NiAl (Pm-3m), dissolved Sb, rich limits set by the pure elements or spontaneous vacancies, ignoring other compounds by DFT (r2SCAN) (remark: this method missed its lab check; may not be converged with the cell's size; this route is in doubt) -> activation energy for Ni-vacancy-mediated diffusion at equilibrium under Ni-rich conditions, referenced to the most stable site 6.33 eV, equilibrium activation energy Q for diffusion via Ni vacancies in the Al-rich limit, measured from its lowest-energy site 3.16 eV